Simulation summary

At the rev-vdW-DF2 level, the band of the Si-O stretch of O bonded to Ru and Si (one mode per cell) at the reacting site after the step O-Ru(C5H5)(CO)2* + H2O → O-Ru(OH)(CO)2* + CpH (earlier: RuCpEt(CO)2 binds at O-H and loses Et as C2H6) on α-cristobalite SiO<sub>2</sub>(101) slab bearing 4.9 single silanols (≡Si-OH) per square nanometer of surface (A<sub>cell</sub> = 1.6 nm²) (remark: not checked against measurements; the product may have lower forms) shows an IR intensity per cell from the dynamic dipole normal to the surface of 140 km/mol.